Calculated properties

## LiNbRhTl (F-43m)
LDA results
effective mass of electrons: 0.34 mₑ

## rhombohedral BePb4SSe4 (R3m)
r2SCAN+SOC results
effective mass of electrons: 0.78 mₑ

## orthorhombic Ca2O4Pd (Cmmm)
r²SCAN results
effective mass of electrons: 1.38 mₑ

## rhombohedral Cl6CsInRb2 (R3)
optB88-vdW results
effective mass of electrons: 0.65 mₑ

## orthorhombic CsNa2RbSSe (Imm2)
HSE results
effective mass of electrons: 0.27 mₑ

## trigonal Hg3S5SeZn3 (P3m1)
GGA-PBEsol results
remark: doubtful: the gap is so narrow that the bands may be inverted
effective mass of electrons: 0.05 mₑ

## orthorhombic AcLuS3 (Cmcm)
r²SCAN results
effective mass of electrons: 0.48 mₑ

## rhombohedral Cd2Mg5O7 (R3m)
HSE results
effective mass of electrons: 0.51 mₑ

## LaSi2TaO8 (I-4)
GGA-PBEsol results
remark: doubtful
effective mass of electrons: 3.14 mₑ

## orthorhombic C3Ca3Se (Cmmm)
rSCAN results
effective mass of electrons: 0.41 mₑ

## tetragonal Fr2H3K (I4/mmm)
TASK results
effective mass of electrons: 0.53 mₑ

## rhombohedral Ga6InP7 (R3m)
PBEsol+D3 results
effective mass of electrons: 0.20 mₑ

## In2Sb2S3Se3 (R3m)
TM results
effective mass of electrons: 0.27 mₑ

## monoclinic In2LaN5Sc2 (C2/m)
r²SCAN results
effective mass of electrons: 0.53 mₑ

## HfSiC2 (P63mc)
EV93 results
effective mass of electrons: 0.36 mₑ

## trigonal BaBiHZn (P3m1)
LDA results
effective mass of electrons: 0.05 mₑ

## trigonal Ag4GaIn3O8 (P-3m1)
r²SCAN results
effective mass of electrons: 0.32 mₑ

## tetragonal AuBa2InO4 (P4/mmm)
r²SCAN results
effective mass of electrons: 0.31 mₑ

## monoclinic AlAuS2 (C2/c)
TASK results
effective mass of electrons: 0.33 mₑ

## CsKFeGeTe4 (I222)
r²SCAN results
remark: doubtful
effective mass of electrons: 0.51 mₑ

## MgPb3Sn2Te6 (C2/m)
GGA-PBEsol results
remark: doubtful
effective mass of electrons: 0.19 mₑ

## orthorhombic Br2CaClK (Cmcm)
GGA-PBEsol results
effective mass of electrons: 0.74 mₑ

## trigonal Ag2Al3LiTe6 (P31m)
r²SCAN results
effective mass of electrons: 0.27 mₑ

## cubic Cs2H6Pd (Fm-3m)
r²SCAN results
effective mass of electrons: 0.95 mₑ